Simulation summary

LuTlPI, 2D sheet, 180°-twisted bilayer, Tl-on-I stacking | HSE06 (remark: doubtful: the run may have ended in a false, metastable or unconverged electronic or spin state) | calculated VBM–CBM gap 2.6 eV